First-principles data

ordered Hf0.25Zr0.25Ti0.5O2 (P2) by MACE-MPA-0 (machine-learned potential) → mixing energy relative to HfTiO4 and ZrTiO4 in the P2/c structure 0.039 meV/atom